Calculated properties

Formula	Space group	System	Functional	Result
V8Mo3	C2/m	(110) surface, 7.9 Å film	r²SCAN	average nearest-neighbor distance 2.467 Å; vertical distance between the film's topmost and bottommost nuclei 7.030 Å; shortest nearest-neighbor distance 2.351 Å
LaRh3	C2/m	Pt substituting for Rh (site 3 of 3), 1 in 27	PET-MAD-S 1.6 (machine-learned potential)	ΔE_sub -0.83 eV